ReSnS2Se2 (P-3m1) / optB86b-vdW / N(E) within ~0.2 eV of E<sub>F</sub> 0.551 states/eV per atom / spin polarisation near the Fermi level 56.84 % / maximum site-projected spin moment 0.841 Bohr magnetons
D019 Mn<sub>3</sub>Ge, +0.75% uniaxial deformation along [0001] / MS-PBEl / N(E) within ~0.2 eV of E<sub>F</sub> 0.651 states/eV per atom / spin polarisation near the Fermi level -15.82 % / maximum site-projected spin moment 3.291 Bohr magnetons [experimental value: unstrained Mn3Ge (hexagonal, P63/mmc): ordered moment 2 μB (for Mn, neutron diffraction)]
Zr-Mg-Ga compound ZrMg<sub>2</sub>Ga (I4/mmm, no. 139), at the lattice parameters of ZrIn<sub>2</sub>Ga / HSE06 / N(E) within ~0.2 eV of E<sub>F</sub> 0.744 states/eV per atom / mean Fermi velocity ⟨v<sub>F</sub>⟩ 4.054 10⁵ m/s
V<sub>5</sub>AuC<sub>2</sub> (vanadium gold carbide) (Immm, no. 71) / r²SCAN+SOC / N(E) within ~0.2 eV of E<sub>F</sub> 0.613 states/eV per atom
Fe-Pt-Co-Ni compound Fe<sub>3</sub>Pt<sub>5</sub>CoNi (Pm, no. 6) / WC / N(E) within ~0.2 eV of E<sub>F</sub> 0.851 states/eV per atom / spin polarisation near the Fermi level -53.45 % / maximum site-projected spin moment 2.984 Bohr magnetons
Li<sub>2</sub>NbO<sub>3</sub> (lithium niobium oxide) (Immm, no. 71) / PBEsol / N(E) within ~0.2 eV of E<sub>F</sub> 0.227 states/eV per atom
MoP<sub>2</sub> (molybdenum phosphide) (C2/m, no. 12), -1.2% uniaxial deformation along [001] / OFR2 / N(E) within ~0.2 eV of E<sub>F</sub> 0.270 states/eV per atom
Ni-Cu-In compound Ni<sub>2</sub>CuIn<sub>2</sub> (P3m1, no. 156), at the lattice parameters of Ni<sub>2</sub>AgIn<sub>2</sub> / r2SCAN / N(E) within ~0.2 eV of E<sub>F</sub> 0.594 states/eV per atom
V<sub>2</sub>GaC (vanadium gallium carbide) (P6<sub>3</sub>/mmc, no. 194), (10-10) in-plane biaxial strain of -1.2% / PBEsol / N(E) within ~0.2 eV of E<sub>F</sub> 0.551 states/eV per atom / energy difference ΔE with respect to the unstrained lattice 4.443 meV atom⁻¹ / average in-plane stress (tensile positive) -5.161 GPa
Ru3IrCo3 (R3m) / PBEsol / N(E) within ~0.2 eV of E<sub>F</sub> 1.191 states/eV per atom / spin polarisation near the Fermi level -19.49 % / maximum site-projected spin moment 1.537 Bohr magnetons
Ag5Au2 (I4/mmm), +2% biaxial strain in the (100) plane / HISS (remark: doubtful: the k-mesh, or the interpolation on it, may be too coarse) / N(E) within ~0.2 eV of E<sub>F</sub> 0.190 states/eV per atom
Ru-Cu-Al compound RuCu<sub>3</sub>Al<sub>3</sub> (R3m, no. 160) / HSE06 / N(E) within ~0.2 eV of E<sub>F</sub> 0.361 states/eV per atom
PdNi<sub>2</sub>InSb (palladium nickel indium antimonide) (P3m1, no. 156), +3% biaxial (0001) strain at constant perpendicular cell length / r2SCAN / N(E) within ~0.2 eV of E<sub>F</sub> 0.547 states/eV per atom / energy difference ΔE with respect to the unstrained lattice 28.56 meV atom⁻¹ / average in-plane stress (tensile positive) 8.585 GPa
Mg<sub>2</sub>PdO<sub>3</sub> (magnesium palladium oxide) (Immm, no. 71) / r2SCAN / N(E) within ~0.2 eV of E<sub>F</sub> 0.580 states/eV per atom
Nb-Pd-Pt compound NbPd<sub>3</sub>Pt<sub>5</sub> (Imm2, no. 44) / PBEsol (remark: doubtful: the average over energy may be far from the value at the Fermi level itself, and can even change the other way) / N(E) within ~0.2 eV of E<sub>F</sub> 0.839 states/eV per atom
VSn<sub>2</sub>S<sub>6</sub> (vanadium tin sulfide) (R-3, no. 148), at the lattice parameters of NbSn<sub>2</sub>S<sub>6</sub> / rVV10 / N(E) within ~0.2 eV of E<sub>F</sub> 0.488 states/eV per atom